Simulation summary

crystal & symmetry & case & method & remark & hole mass (harmonic mean over directions) [m_e] \\
\hline
BaSrHfZrO6 & F-43m & using the BaSrHfTiO6 cell parameters & PBE & doubtful & 1.205 \\
LiLu4ScS8 & F-43m & on the lattice of LiLu4AlS8 & LAK & - & 0.757 \\
Hf2ZrTiO8 & Pmm2 & - & r2SCAN & - & 1.627 \\
Ag2TeO3 & Pma2 & - & PBE+D4 & - & 1.566 \\